Simulation summary

Within r²SCAN, the Y 3d core level of monoclinic yttrium oxytungstate (reference: yttrium, in space group 194) is found to have a BE relative to the VBM of 154.78 eV, a core-level shift (CLS) of -1.02 eV, a core-level shift excluding final-state screening of -3.35 eV and a final-state contribution to the core-level shift of 2.33 eV. The O 1s core level of SrTiO3 [Imma] (reference: IrO2, in space group 136) was studied in r²SCAN, where its BE relative to the VBM equals 527.73 eV, its core-level shift (CLS) equals -2.27 eV, its core-level shift excluding final-state screening equals -3.42 eV and its final-state contribution to the core-level shift equals 1.15 eV. Within r²SCAN, the Te 3d core level of tetragonal CuIn2AsTe2 [I-4m2, tetragonal] (reference: NiTe2, in space group 164) is found to have a BE relative to the VBM of 572.84 eV, a core-level shift (CLS) of 0.22 eV, a core-level shift excluding final-state screening of -0.60 eV and a final-state contribution to the core-level shift of 0.82 eV. Within r²SCAN, the Mg 2p core level of orthorhombic MgCd2Se2S [Cmc2_1, orthorhombic] (reference: magnesium, in space group 194) is found to have a BE relative to the VBM of 49.28 eV, a core-level shift (CLS) of -0.22 eV, a core-level shift excluding final-state screening of -1.56 eV and a final-state contribution to the core-level shift of 1.35 eV. The Ta 4f7/2 core level of hexagonal perovskite Ba5Ta4O15 was studied in HSE, where its BE relative to the VBM equals 22.57 eV. The Ta 4f7/2 core level of TaON [C2/m] was studied in HSE, where its BE relative to the VBM equals 22.91 eV. Within HSE, the Bi 4f7/2 core level of pyrochlore Bi2Sn2O7 [Fd-3m] is found to have a BE relative to the VBM of 155.49 eV. Within r²SCAN+U, the Ca 2p3/2 core level of Ca2CrNbO6 [P21/c] is found to have a BE relative to the VBM of 346.88 eV.